DFT results

According to DFT (PBEsol), ordered AgZnAl0.5Ga0.5S3 [#1] has a mean atomic volume of 20.3 A^3/atom. According to DFT (r2SCAN), NbMnC [#189] has a formation energy of -0.19 eV/atom. At the DFT (PBEsol) level, SrAuSe2 [#12] (remark: doubtful: the cells may differ in a second way, such as a distortion that only some of them made, so their differences needn't come from the stated change) shows a lowest ω_opt(Γ) (< 0 if imaginary) of 44.56 cm^-1. At the DFT (r2SCAN) level, CoNi3Cu4 [P-4m2] shows a density of states within about 0.2 eV of the Fermi energy of 0.872 states/eV per atom, a spin polarisation of the electronic states near the Fermi level of -59.80 %, a maximum local spin moment of 1.952 μ_B and a M_orb for the most magnetic atomic species of 0.080 μ_B. At the DFT (PBEsol) level, Y2CoNi4Si3 [#115] (4 GPa) shows a density of states within about 0.2 eV of the Fermi energy of 0.825 states/eV per atom, a spin polarisation of the electronic states near the Fermi level of -20.37 %, a maximum local spin moment of 1.430 μ_B, a magnetocrystalline anisotropy energy E_MCA (positive favors an easy axis) of -0.040 meV per atom, a magnetocrystalline anisotropy constant K (K > 0 for an easy axis) of -0.455 MJ/m³ and a M_orb for the most magnetic atomic species of 0.098 μ_B. At the hybrid DFT (HSE06) level, Ba2AgCuTe2F2 [#115] shows a conduction-band effective mass of 0.32 m0. At the r2SCAN+rVV10 level, C4Br2F6Te [#15] (1.5 GPa) shows a mean atomic volume of 16.1 A^3/atom. According to r2SCAN+rVV10, Ti5Ni6Cu [Immm] has a computed bandgap energy of 0.00 eV.